Calculated properties

1. Cr3Ir in Pm-3n, Sn substituting for Ir, 12.5% Sn: HSE12 density of states within about 0.4 eV of the Fermi level 0.590 states/eV per atom
2. rock-salt InAs in Fm-3m, Pb substituting for In, 1 in 16: PBEsol lattice constant a 5.670 Å, mean distance from the doped site to its 6 nearest neighbours 2.928 Å, change in volume per atom 0.718 %
3. FeCoPt2O6 (iron cobalt platinum oxide) in Cmmm: SevenNet-l3i5 (machine-learned potential) volume 11 Å³/atom
4. FePt3 in P63/mmc, (10-11) surface, 9.7 Å film: TASK work function 4.5 eV